Calculated properties

Ag2V3PoS6 [P-62m] by r2SCAN => E_form -0.83 eV per atom
C9H13N5O5 [P21] by r2SCAN+rVV10 => E_form -0.36 eV per atom